Computed values

formula & symmetry & method & result \\
\hline
CuB4O7 & No. 63 & Boltzmann equation in r2SCAN+U & share of the lattice thermal conductivity that is tunnelling between modes at 300 K by the Boltzmann equation in r2SCAN+U 1.87 %; mean width of the phonons, as a share of their frequency, at 300 K by the Boltzmann equation in r2SCAN+U 0.60 % \\
BaFe(PO4)2 & No. 12 & Boltzmann equation in r2SCAN+U & share of the lattice thermal conductivity that is tunnelling between modes at 300 K by the Boltzmann equation in r2SCAN+U 16.85 %; mean width of the phonons, as a share of their frequency, in r2SCAN+U at 300 K 3.9 % \\
Cu4Mo5O17 & P-1 & Boltzmann equation in r2SCAN+U & share of the lattice thermal conductivity that is tunnelling between modes at 300 K by the Boltzmann equation in r2SCAN+U 40.90 %; ratio of the best direction's lattice thermal conductivity to the worst's at 300 K by the Boltzmann equation in r2SCAN+U 1.38; lattice thermal conductivity in its worst direction at 300 K by the Boltzmann equation in r2SCAN+U 0.97 W/(m K); mean width of the phonons, as a share of their frequency, at 300 K by the Boltzmann equation in r2SCAN+U 5.45 %; mean lattice thermal conductivity in r2SCAN+U at 300 K in grains of 20 nm 0.798 W/(m K) \\
double perovskite Sr2CuTeO6 & - & Boltzmann equation in r2SCAN+U & share of the lattice thermal conductivity that is tunnelling between modes at 300 K by the Boltzmann equation in r2SCAN+U 12.68 %; mean width of the phonons, as a share of their frequency, at 300 K by the Boltzmann equation in r2SCAN+U 4.02 % \\
WMoO4 & No. 65 & Boltzmann equation in r2SCAN+U & share of the lattice thermal conductivity that is tunnelling between modes at 300 K by the Boltzmann equation in r2SCAN+U 0.56 %; mean width of the phonons, as a share of their frequency, in r2SCAN+U at 300 K 0.9 % \\
LiNbO3-type FeScO3 & - & Boltzmann equation in r2SCAN+U & share of the lattice thermal conductivity that is tunnelling between modes at 300 K by the Boltzmann equation in r2SCAN+U 4.08 %; mean width of the phonons, as a share of their frequency, at 300 K by the Boltzmann equation in r2SCAN+U 1.77 % \\